hydroxylated m-HfO$_2$($\bar{1}$11) slab with 2.3 singly coordinated and 2.3 bridge-bonded OH groups per nm² of surface, N atom (in C7H12NOZr; bonded to 2 C and Zr, and to Hf of the surface) of the adsorbed product of the step O-Zr(C5H5)(NMe2)2* + H2O → O-Zr(C5H5)(NMe2)(OH)* + HNMe2 (earlier: ZrCp(NMe2)3 binds at O-H and loses NMe2 as HNMe2), coverage 0.76 × 10¹⁴ cm⁻² | r²SCAN ΔSCF on r²SCAN+rVV10 geometries (remark: its lab check passed, but had no case like this; the product may have lower forms) | BE(N 1s) relative to E$_{vac}$ of the surface prior to adsorption (single-line experimental calibration): 403.08 eV
(101) surface of α-cristobalite SiO$_2$ with a single-silanol density of 4.9 nm⁻², N atom (in C4H11GaN2; bonded to 2 C and Ga; accepting an H bond from O; one of 2 alike) of the adsorbed product of the step O-Ga(NMe2)2* + H → O-Ga(NMe2)(NMeCH2)* + H2 (earlier: Ga(NMe2)3 monomer binds at O-H and loses NMe2 as HNMe2), coverage 0.61 × 10¹⁴ cm⁻² | HSE06 ΔSCF on r²SCAN+rVV10 geometries (remark: its lab check passed, but had no case like this; the product may have lower forms) | BE(N 1s) relative to E$_{vac}$ of the surface prior to adsorption (single-line experimental calibration): 404.31 eV
bare Cu(100) surface, N atom (in C6H18N3Ti; bonded to 2 C and Ti; one of 2 alike) of the adsorbed product of the step Ti(NMe2)4 → Ti(NMe2)3* + NMe2*, coverage 0.99 × 10¹⁴ cm⁻² | r²SCAN ΔSCF on r²SCAN+rVV10 geometries (remark: its lab check passed, but had no case like this; the product may have lower forms) | N 1s core-level binding energy (CLBE, Fermi-level reference, aligned to one measured peak): 398.13 eV
Si(100)-(2×1), with one OH and one H on each dimer, and every OH on the same side of the row, N atom (in a molecule with no bond to the surface; bonded to 3 H; accepting an H bond from O, donating an H bond to O) of intact adsorbed NH3, coverage 0.85 per nm² | HSE06 ΔSCF on r²SCAN+rVV10 geometries (remark: the surface is metastable, as it has a lower form) | BE(N 1s) relative to E$_{vac}$ of the surface prior to adsorption (single-line experimental calibration): 404.20 eV